Simulation summary

1. InGaSeTe in R3m, (0001) biaxial strain, ε = -1.5%: PBE+D3(BJ) relative change in the (0001) interplanar spacing 1.062 %
2. AlBN2 in Cm: HSE06@PBE calculated bandgap 3.66 eV
3. scandium sesquiselenide (Sc2Se3) in Pnma, (100) biaxial strain, ε = +2%: DFT (PBE) V/N 21.9 Å³/atom
4. Ba2ZrPbO6 in P4/mmm: DFT (PBE) modulus of rigidity (Hill average) 76.53 GPa, aggregate Young's modulus Y (VRH) 190.9 GPa, C11 243.0 GPa, C12 68.45 GPa, C13 67.91 GPa